Formula & Case & Functional & Remark & Classical e⁻ capture barrier (CCD curve crossing, q$_{initial}$ = -1) [eV] & Marcus-theory energy barrier to electron capture, initial charge -1 [eV] \\
\hline
monoclinic HfO$_2$ & W-H pair (W$_\text{Hf}$–H$_\text{i}$), net spin 2 μB at charge -1 and 1 μB at charge -2, in a metastable form at charge -1 & DD-r2SCAN & such barriers missed their lab check, and real ones can be far lower & 0.01 & 0.03 \\